compound & symmetry & case & functional & result \\
\hline
W2RuNi & Pmm2 & +2% uniaxial strain along [001] & r²SCAN & maximum first-shell bond length around tungsten 2.826 Å; mean transverse strain ε$_{trans}$ -0.585 % \\
orthorhombic ordered W$_{0.75}$Mo$_{0.25}$Ta$_{2}$ & Immm, orthorhombic & under 16 GPa & r²SCAN & maximum first-shell bond length around tungsten 2.780 Å; volumetric strain -5.867 % \\
orthorhombic WPt$_{2}$ & Immm, orthorhombic & -2.25% [100] uniaxial strain & r²SCAN & maximum first-shell bond length around tungsten 2.799 Å; mean transverse strain ε$_{trans}$ 0.609 % \\
orthorhombic NbW$_{2}$Mo$_{9}$ & Immm, orthorhombic & -1.5% (010) biaxial strain & r²SCAN & maximum first-shell bond length around tungsten 2.762 Å; out-of-plane strain normal to (010) 1.339 % \\